DFT results

formula	system	theory	result
two-atom system of uncharged Ar and Lu in free space	for the lowest state found, signed by the polarity of the lutetium end	scalar-relativistic r²SCAN	dipole moment μ at an interatomic distance of 2.2 Å -3.38 D; dipole moment μ at an interatomic distance of 2.4 Å -3.50 D; dipole moment μ at an interatomic distance of 2.6 Å -2.41 D; dipole moment μ at an interatomic distance of 2.8 Å -1.94 D; dipole moment μ at an interatomic distance of 3 Å -1.51 D; dipole moment μ at an interatomic distance of 3.25 Å -1.04 D
gaseous Al(dmap)(CH3)2	dmap: 1-dimethylamino-2-propoxide	PBE0-D3(BJ)	molecular dipole moment 4.85 D; highest occupied molecular orbital (HOMO) level -6.55 eV; computed ε_LUMO − ε_HOMO 6.13 eV; ZPE 643.6 kJ mol⁻¹; S_m° (T = 298 K) 480 J/(mol K)
gaseous ZnMe(SiH3)	-	PBE0-D3(BJ)	molecular dipole moment 0.94 D; energy of the highest-lying occupied molecular orbital -7.03 eV; computed energy difference between the LUMO and the HOMO 6.23 eV; zero-point vibrational energy 155.2 kJ mol⁻¹; standard-state entropy at 298 K 330 J/(mol K); harmonic frequency of the strongest IR band 2186 cm^-1
gaseous Ag(hfac)(py)	hfac: hexafluoroacetylacetonato, py: pyridine	PBE0-D3(BJ)	molecular dipole moment 10.02 D; energy of the highest-lying occupied molecular orbital -6.73 eV; computed energy difference between the LUMO and the HOMO 4.55 eV; zero-point vibrational energy 413.4 kJ mol⁻¹; standard-state entropy at 298 K 611 J/(mol K); harmonic frequency of the strongest IR band 1726 cm^-1
gaseous ScCl3(NMe3)	-	PBE0-D3(BJ)	molecular dipole moment 6.17 D; energy of the highest-lying occupied molecular orbital -8.54 eV; computed energy difference between the LUMO and the HOMO 7.13 eV; zero-point vibrational energy 333.8 kJ mol⁻¹; standard-state entropy at 298 K 452 J/(mol K); harmonic frequency of the strongest IR band 447 cm^-1
two-atom system of uncharged Rb and Ag in free space	for the lowest state found, signed by the polarity of the silver end	scalar-relativistic r²SCAN	dipole moment μ at an interatomic distance of 0.3 Å 2.50 D; dipole moment μ at an interatomic distance of 0.35 Å 0.52 D; dipole moment μ at an interatomic distance of 0.4 Å 1.05 D; dipole moment μ at an interatomic distance of 0.45 Å -0.45 D; dipole moment μ at an interatomic distance of 0.5 Å -2.25 D; dipole moment μ at an interatomic distance of 0.6 Å -3.19 D
two-atom system of uncharged He and Cd in free space	for the lowest state found, signed by the polarity of the cadmium end	scalar-relativistic r²SCAN	dipole moment μ at an interatomic distance of 2.2 Å -1.26 D; dipole moment μ at an interatomic distance of 2.4 Å -0.90 D; dipole moment μ at an interatomic distance of 2.6 Å -0.63 D; dipole moment μ at an interatomic distance of 2.8 Å -0.44 D; dipole moment μ at an interatomic distance of 3 Å -0.30 D; dipole moment μ at an interatomic distance of 3.25 Å -0.18 D
two-atom system of uncharged K and Cr in free space	for the lowest state found, signed by the polarity of the chromium end	scalar-relativistic r²SCAN	dipole moment μ at an interatomic distance of 1.8 Å -5.19 D; dipole moment μ at an interatomic distance of 2 Å -4.85 D; dipole moment μ at an interatomic distance of 2.2 Å -4.60 D; dipole moment μ at an interatomic distance of 2.4 Å -4.55 D; dipole moment μ at an interatomic distance of 2.6 Å -4.51 D; dipole moment μ at an interatomic distance of 2.8 Å -4.44 D